Computed values

VCr (Imma), (110) facet, film 9.4 angstroms in thickness by DFT-PBEsol -> computed energy gap 0.00 eV
NbFe4B2 (Cmmm), (100) facet, film 6.7 angstroms in thickness by DFT-HSE06 -> near-Fermi-level density of states (DOS, window half-width ≈ 0.2 eV) 0.345 states/eV per atom, electron spin polarization in an energy window around EF 3.47 %, max. atomic spin moment ms 3.135 μ_B
AsSeCl (P21/m), atomically thin sheet, N = 2 layers by r²SCAN+D3(BJ) -> computed direct band gap 1.310 eV
RbKAu2 (Amm2), (010) facet, film 14.1 angstroms in thickness by DFT (LDA) (remark: doubtful: it includes the strain energy of another functional's geometry) -> surface formation energy 0.36 J m⁻²